First-principles data

PBEsol gives a neutral Si-on-Zr antisite in reidite (ZrSiO4) [I41/a] (24-atom cell, from the pure elements) an E_form of 6.1 eV.
PBEsol predicts that a Sb_Mg⁰ center (10-fold site) in AlMg₄Sb [R3̄m, no. 166] (24 atoms/cell) has an average outward displacement of the defect's nearest neighbors of 0.020 Å and a largest host-atom relaxation distance of 0.117 Å.
EAM (force field) gives AgTi(110) [P4/nmm, no. 129] (8.0 Å thick) a specific surface energy of 1.2 J/m².
HSE06@PBE predicts that a V_O⁰ center (site 3 of 8) in Zn₇MgO₈ [Pm, no. 6] (32 atoms/cell) has a calculated maximum gap around the Fermi energy of 2.507 eV and a calculated electronic gap between occupied and empty levels of 2.507 eV.
r2SCAN+rVV10 predicts that VTaN₂(100) [Imm2, no. 44] (4.3 Å thick) has an average DOS within approximately ±0.2 eV of the Fermi level of 0.956 states/eV per atom.
PBEsol gives PdCoAs(100) [Pnma, no. 62] (13.0 Å thick) an average DOS within approximately ±0.2 eV of the Fermi level of 0.646 states/eV per atom.
LDA gives a (112̄0)-oriented slab of GaInNAs (thickness: approx. 7 Å, indexing: ordered cell, substitution: Sb for outermost As) an electron affinity (EA) of 4.4 eV.
HSE06@PBE predicts that Sb substituting for S in S [P3221] (1 in 27) (remark: doubtful) has a calculated maximum gap around the Fermi energy of 1.488 eV. In the lab, undoped S (Fddd) shows a band gap of 2.6 eV (300 K).
revPBE gives Ti₃GaBe₂ [P3̄m1, no. 164] (remark: doubtful: it includes the strain energy of another functional's geometry) a BeTi–GaTi mixing energy (Pm3̄m endmembers as reference) of 8.440 meV atom⁻¹.
GFN1-xTB (tight binding) predicts that HfSi₂N₄ [P2₁/m, no. 11] has an average volume per atom of 13 Å^3/atom.
PBE+D4 predicts that N substituting for B in LaB6 [Pm-3m] (1 in 24) (remark: doubtful: it includes the strain energy of another functional's geometry) has a ΔE_sub of 2.6 eV.
PBEsol gives monoclinic GaAlO₃(100) [C2/m, no. 12] (11.8 Å thick) a mean nearest-neighbour (NN) spacing of 1.810 Å, a vertical distance between the film's topmost and bottommost nuclei of 9.857 Å and a minimum distance between any two atoms of 1.761 Å.